First-principles data

Hg3SeTe2 (P3m1), -3.6% uniaxial strain along [0001], other dimensions held; optB88-vdW; calculated electronic band gap 0.00 eV
TiYTa2O8 (C2); MACE-MPA-0 (machine-learned potential); Hill-averaged shear modulus GH 30.04 GPa; Hill-averaged Young's modulus 81.00 GPa